Simulation summary

Cu2SnSeTe2 (Cmc21) (on the lattice of Cu2GeSeTe2) was studied in BEEF-vdW, where its calculated E_gap equals 0.00 eV.
CoRuMo (P63/mmc, hexagonal) (+1.5% uniaxial deformation along [1-100]) was studied in GGA-PBEsol, where its density of states within about 0.2 eV of the Fermi energy equals 0.669 states/eV per atom, its total energy per atom referenced to zero strain equals 3.538 meV per atom and its stress along the uniaxial loading direction (positive for tension) equals 6.000 GPa.
Within vdW-DF3-opt2, BaSrHfS4 (Cmmm) (+1% biaxial strain in the (001) plane) (remark: doubtful) is found to have a harmonic average of the effective mass of holes over crystal directions of 0.864 mₑ.
Within r²SCAN, BiIn (P-6m2, hexagonal) (+2% uniaxial deformation along [0001]) (remark: doubtful: the k-mesh, or the interpolation on it, may be too coarse) is found to have a unit cell dimension c of 6.061 Å.